1. amorphous HfO2 with 6.7 OH per nm², (cyclopentadienyl)tris(dimethylamido)hafnium adsorbed on a full inhibitor layer of trimethoxy(phenyl)silane (bound by SiPh(OMe)3 + H* → SiC8H11O2* + CH4O; 2.5 per nm²), 1.19 nm² cell: transition-state theory on optB88-vdW//r2SCAN+rVV10 (remark: not checked against measurements; one patch of a glass that a learned potential made; with estimated vibrations) Arrhenius activation energy for molecular desorption (250 °C) 0.95 eV, log10 of the molecular desorption rate constant in s⁻¹ at 150 °C 7.8, log10 of the molecular desorption rate constant in s⁻¹ at 250 °C 9.9, log10 of the molecular desorption rate constant in s⁻¹ at 350 °C 11.4
2. bare Mo(110), reaction InCp → C5H4In* + H* (by C-H scission; InCp = (cyclopentadienyl)indium) at a full inhibitor layer of butanethiol (bound by BuSH → C4H9S* + ½ H2; 5.9 per nm²), 1.54 nm² cell, gas at 10 Pa: transition-state theory on r2SCAN+rVV10 (remark: not checked against measurements; from a constrained structure, not a true saddle; the inhibitors move aside, over an unknown barrier; the top may be a constrained point on the way into the layer; with estimated vibrations) log₁₀ of the Arrhenius prefactor for the surface reaction starting from the adsorbed state, in s⁻¹, at 250 °C 12.1, decadic logarithm of the rate coefficient in s⁻¹ for reaction out of the adsorbed state at 250 °C -17.2
3. clean W(110) surface, reaction MoCl5 → MoCl4* + Cl* at a full inhibitor layer of phenol (bound by phenol → C6H5O* + ½ H2; 2.7 per nm²), 1.48 nm² surface unit cell: r2SCAN+rVV10 (remark: not checked against measurements; a higher saddle may lie on the way; the inhibitors move aside, over an unknown barrier) transition-state energy relative to the separated reactants -0.97 eV, Ea from the adsorbed state 1.18 eV, inhibitor-induced shift in transition-state energy (inhibited minus uninhibited surface, each at its best site) 5.79 eV
4. TiN(111), with a full layer of NH in the places of the next N, tricarbonyl(trimethylenemethane)ruthenium adsorbed, 0.93 nm² cell, gas at 10 Pa: transition-state theory on optB88-vdW//r2SCAN+rVV10 (remark: not checked against measurements) log₁₀ of the equilibrium fractional surface coverage of the undissociated molecule at 250 °C, reactions excluded -8.3
5. clean Cu(111) surface, reaction Ta(NtBu)(NMe2)3 → Ta(NtBu)(NMe2)2* + NMe2* (Ta(NtBu)(NMe2)3 = (tert-butylimido)tris(dimethylamido)tantalum) at a full inhibitor layer of aniline (bound by aniline → C6H6N* + ½ H2; 5.4 per nm²), less one molecule per cell,, 1.48 nm² surface unit cell: rev-vdW-DF2//r2SCAN+rVV10 (remark: not checked against measurements; a surface atom is drawn up, over an unknown barrier; from a constrained structure, not a true saddle; the inhibitors move aside, over an unknown barrier) transition-state energy relative to the separated reactants 2.39 eV, Ea from the adsorbed state 2.99 eV, inhibitor-induced shift in transition-state energy (inhibited minus uninhibited surface, each at its best site) 3.15 eV
6. clean Ru(10-10) surface, full inhibitor layer of aniline (bound by aniline → C6H6N* + ½ H2), surface cell area 0.92 nm², 3.3 molecules nm⁻²: rev-vdW-DF2//r2SCAN+rVV10 (remark: r2SCAN+rVV10 missed its lab check on layers' densities and losses; its electronic state is in doubt; this form may be reached only by further steps) mean ΔEr per molecule -2.00 eV
7. amorphous SiO2 with 4.1×10¹⁴ OH/cm², reaction C10H23OSi* + H* → C10H24OSi at a full inhibitor layer of (dimethylamino)dimethyl(octyl)silane (bound by SiMe2(nOct)(NMe2) + H* → SiC10H23* + C2H7N; 2.8 per nm²), 1.45 nm² surface unit cell: optB88-vdW//r2SCAN+rVV10 (remark: r2SCAN+rVV10 missed its lab check on layers' densities and losses; one patch of a glass that a learned potential made; the slab has a lower form) reaction energy excluding product desorption 1.68 eV, reaction energy with products at infinite separation 3.30 eV, desorption energy E_des of the gas-phase product 1.62 eV
8. β-Si3N4(0001) with 6.0 OH and 6.0 NH per nm², carrying the product of O-H* + Ru(PhEt)(Et-chd) → O-Ru(PhEt)(Et-chd·H)*, reaction Ru(PhEt)(Et-chd·H)* + H2 → RuH(PhEt)* + Et-chd·H2, 1.50 nm² slab cell, gas phase at 10 Pa: transition-state theory on rev-vdW-DF2//r2SCAN+rVV10 (remark: not checked against measurements; a lower path may exist; the slab has a lower form) Arrhenius activation energy referenced to the adsorbed state at 250 °C 0.83 eV, decadic logarithm of the rate coefficient in s⁻¹ for reaction out of the adsorbed state at 250 °C 2.7, log10 of the reactive sticking coefficient at 250 °C -10.8